wurtzite GaN (P63mc), interstitial Mo, charge +1, spin 1/2, about C3v symmetry, nucleus: Ga with 4 N at 1.82 to 2.20 Å and 1 Mo at 2.30 Å, 2.3 Å from the atom with the most spin, mean of 3 alike by HSE06 → e²qQ/h for ⁶⁹Ga -81.3 MHz, nuclear quadrupole coupling asymmetry η 0.24, spin density integrated over the atom's Voronoi cell 0.004 electrons, s-projected spin magnetization within the atom's PAW sphere -0.003 electrons, l = 1 component of the spin population in the atom's PAW sphere -0.003 electrons, d-projected spin magnetization within the atom's PAW sphere 0.003 electrons
β-gallium oxide, Li substitutional on Ga neighboring a Be substitutional on Ga, charge -2, spin 1/2, on the Ga site with 4 O at a mean 1.84 Å and the Ga site with 6 O at a mean 2.00 Å, about C1 symmetry, nucleus: Ga with 4 O at 1.81 to 1.86 Å, 3.37 Å from the atom with the most spin by PBEsol on HSE06 geometries → e²qQ/h for ⁶⁹Ga -19.5 MHz, spin density integrated over the atom's Voronoi cell -0.001 electrons